Computed values

## Al(CH₃)₃F adsorbate on Rh(111)
rev-vdW-DF2 results
remark: a bond is so stretched that an adsorbate may be little more than its pieces; a pose with a barely broken bond is lower; some starts fell apart, so it may be short-lived
shortest adsorbate-to-substrate C–Rh bond distance: 2.09 Å
shortest adsorbate-to-substrate F–Rh bond distance: 2.35 Å
r(Al–C) within the adsorbate: 1.95 Å
r(Al–F) within the adsorbate: 1.72 Å